Computed values

With PBE, we obtain for ZnHg2Te3 (space group Imm2) (uniaxial strain ∥ [010]: +1%) a lattice constant a of 4.590 Å, a lattice constant b of 13.90 Å, a lattice constant c of 6.465 Å, a density of 6.840 g/cm³, a mean distance to the nearest neighbour of 2.752 Å and a shortest distance from Te to its first shell of neighbours of 2.683 Å.
Calculations on HfW (space group Cmmm) with LDA yield a density of states within about 0.2 eV of the Fermi level of 1.117 states/eV per atom and a mean Fermi velocity of 5.432 10⁵ m/s.